Simulation summary

* NiAs-type nickel bismuthide: PBE mean density of states in a window of roughly ±0.2 eV centred on EF 0.655 states/eV per atom, mean magnitude of the group velocity on the Fermi surface 5.867 10⁵ m/s
* W2GeSi3 (space group Cm), [001] axis strained uniaxially by -1%: PBEsol mean density of states in a window of roughly ±0.2 eV centred on EF 0.119 states/eV per atom, E(ε) − E(0) 1.672 meV/atom, σ_uniaxial (tensile > 0) -3.824 GPa
* LiScZn4Ge4 (space group P4mm): PBEsol mean density of states in a window of roughly ±0.2 eV centred on EF 0.329 states/eV per atom
* FePtNi2 (space group Pmm2): PBE mean density of states in a window of roughly ±0.2 eV centred on EF 0.983 states/eV per atom, mean magnitude of the group velocity on the Fermi surface 2.662 10⁵ m/s, electron spin polarization in an energy window around EF -62.09 %, largest on-site spin moment 2.971 μ_B
* Y-Au-Cd compound YAu2Cd (space group Fm-3m), lattice parameters set to YAu2In values: MS2 mean density of states in a window of roughly ±0.2 eV centred on EF 0.510 states/eV per atom, mean magnitude of the group velocity on the Fermi surface 7.578 10⁵ m/s
* NiAs-type aluminum arsenide: r2SCAN mean density of states in a window of roughly ±0.2 eV centred on EF 0.148 states/eV per atom, energy difference ΔE with respect to the zincblende phase 323.7 meV/atom
* ZrCo3B2 (zirconium cobalt boride) (space group P6/mmm): PBE mean density of states in a window of roughly ±0.2 eV centred on EF 0.522 states/eV per atom
* Ge2SiC (space group P3m1), +1.5% biaxial strain parallel to (0001): GFN1-xTB (tight binding) mean density of states in a window of roughly ±0.2 eV centred on EF 0.129 states/eV per atom, E(ε) − E(0) 4.135 meV/atom, average in-plane normal stress (+ tensile, − compressive) 2.410 GPa
* Sr2ZrRuO6 (strontium zirconium ruthenium oxide) (space group I4/m), [001] axis strained uniaxially by +2.4%: PBE mean density of states in a window of roughly ±0.2 eV centred on EF 0.264 states/eV per atom, electron spin polarization in an energy window around EF -97.73 %, largest on-site spin moment 1.336 μ_B
* rock-salt scandium monosulfide (space group Fm-3m), +3% biaxial strain parallel to (111): PBEsol mean density of states in a window of roughly ±0.2 eV centred on EF 0.505 states/eV per atom, mean magnitude of the group velocity on the Fermi surface 7.309 10⁵ m/s, E(ε) − E(0) 13.37 meV/atom, average in-plane normal stress (+ tensile, − compressive) 4.328 GPa
* NbSiC2 (space group P63mc): optB88-vdW mean density of states in a window of roughly ±0.2 eV centred on EF 0.426 states/eV per atom
* YVCu2Si4 (yttrium vanadium copper silicide) (space group P4mm): PBEsol mean density of states in a window of roughly ±0.2 eV centred on EF 0.377 states/eV per atom
* CsCl-type LiMg: LDA mean density of states in a window of roughly ±0.2 eV centred on EF 0.405 states/eV per atom, mean magnitude of the group velocity on the Fermi surface 9.171 10⁵ m/s, G_VRH 18.44 GPa, E_Hill 45.57 GPa, C11 39.80 GPa, C12 23.14 GPa
* AlSi2O6 (space group C222): PBEsol mean density of states in a window of roughly ±0.2 eV centred on EF 0.690 states/eV per atom
* nickel: revPBE mean density of states in a window of roughly ±0.2 eV centred on EF 1.730 states/eV per atom, mean magnitude of the group velocity on the Fermi surface 2.716 10⁵ m/s, electron spin polarization in an energy window around EF -79.74 %, G_VRH 88.69 GPa, E_Hill 229.0 GPa, C11 256.6 GPa [expt.: shear modulus = 77 GPa (annealed), Young's modulus = 214 GPa (fcc), C11 = 250 GPa (rounded values)]
* Zr4C3N (space group Pm-3m): LDA mean density of states in a window of roughly ±0.2 eV centred on EF 0.201 states/eV per atom
* LaOs3Si2 (lanthanum osmium silicide) (space group P6/mmm), [11-20] axis strained uniaxially by +1%: PBEsol (remark: doubtful) mean density of states in a window of roughly ±0.2 eV centred on EF 0.892 states/eV per atom, E(ε) − E(0) 0.965 meV/atom
* Tl2SbBi (space group P-4m2): PBE mean density of states in a window of roughly ±0.2 eV centred on EF 0.224 states/eV per atom, mean magnitude of the group velocity on the Fermi surface 5.355 10⁵ m/s
* Ti-Nb-Co-Al compound TiNbCo4Al2 (space group Pmm2), [001] axis strained uniaxially by -2%: PBEsol mean density of states in a window of roughly ±0.2 eV centred on EF 0.901 states/eV per atom, E(ε) − E(0) 1.860 meV/atom, σ_uniaxial (tensile > 0) -2.390 GPa
* AlBNSb (space group Cm), [010] axis strained uniaxially by -1.5%: LAK mean density of states in a window of roughly ±0.2 eV centred on EF 0.239 states/eV per atom
* Th3Si2 (thorium silicide) (space group P4/mbm), (100) in-plane biaxial strain of +2%, no out-of-plane cell relaxation: r2SCAN+SOC mean density of states in a window of roughly ±0.2 eV centred on EF 0.823 states/eV per atom
* AgHgN (silver mercury nitride) (space group P-6m2): revPBE+D3(BJ)+SOC mean density of states in a window of roughly ±0.2 eV centred on EF 0.121 states/eV per atom
* Pd-Ni compound PdNi7 (space group C2/m): PBEsol mean density of states in a window of roughly ±0.2 eV centred on EF 1.613 states/eV per atom, electron spin polarization in an energy window around EF -79.08 %, largest on-site spin moment 0.712 μ_B
* Sm-Y-Cd-Zn compound Sm2YCdZn4 (space group R-3m), under uniaxial strain of -3% in the [0001] direction, other dimensions fixed: PBE mean density of states in a window of roughly ±0.2 eV centred on EF 1.794 states/eV per atom, electron spin polarization in an energy window around EF 69.79 %, largest on-site spin moment 5.570 μ_B